Computed values

LDA gives WPt4 in I4/m, No. 87 (+2.4% (110) biaxial strain) an average DOS within approximately ±0.2 eV of the Fermi level of 0.871 states/eV per atom.
r2SCAN gives Hf3Zr2VN6 in P3m1, No. 156 (+2% (0001) biaxial strain) an a-axis length of 3.167 Å, a cell length c of 16.07 Å, a volumetric mass density of 10.15 g/cm3, a mean nearest-neighbour (NN) spacing of 2.256 Å, a shortest Hf–X distance (X in the first shell) of 2.265 Å and a d_max from Hf to its first coordination shell of 2.279 Å.
r2SCAN predicts that In4Cd3 in R-3m, No. 166 (at p = 4.5 GPa) has a volumetric mass density of 8.201 g/cm3, a mean nearest-neighbour (NN) spacing of 3.082 Å and a volume change of -8.892 %.
r²SCAN+D3(BJ) gives RbOsOBr4 in C2/m, No. 12 (using the KOsOBr4 cell parameters) (remark: doubtful: the average over energy may be far from the value at the Fermi level itself, and can even change the other way) an average DOS within approximately ±0.2 eV of the Fermi level of 0.842 states/eV per atom.